Computed values

formula & symmetry & case & method & remark & result \\
\hline
Mg3CdTe4 & P-43m & interstitial N, an ordered alloy & HSE & a lower state may be missing; spin-orbit coupling matters here, and is left out; a charge may not be stable; the host's gap may be too narrow; this method missed its lab check & transition level above valence band (+2/+1) 0.14 eV; transition level below conduction band (+2/+1) 2.62 eV; transition level above valence band (-1/-3) 2.65 eV; transition level below conduction band (-1/-3) 0.10 eV \\
first transition state in the aqueous cleavage of the Si-P bond of SiH2(OH)-PH2 (a cluster model of phosphorus-doped silicon) by F⁻ with NH4⁺ & - & 3 further explicit waters, etchant at 1 mol/L, its parts already together, associative path; at this point: Si-F forms & ωB97M-V/SMD//B3LYP-D4 & - & Si-P Wiberg bond order (bond to the leaving group) 0.93; intrinsic atomic orbital charge on the central Si 1.02 e; intrinsic atomic orbital charge on the leaving P -0.19 e; Si-F Wiberg bond order (forming bond) 0.18 \\